First-principles data

crystal & system & functional & d_Zn–As (4 nearest As) [Å] & harmonic zinc–arsenic stretch constant for the 4 closest arsenic atoms [eV/Å²] & d_Zn–Ga (6 nearest Ga) [Å] & harmonic zinc–gallium stretch constant for the 6 closest gallium atoms [eV/Å²] \\
\hline
zinc-blende gallium arsenide & Zn_i defect, charge +1, 1 unpaired electron & r2SCAN & 2.53 & 3.1 & 2.92 & 1.4 \\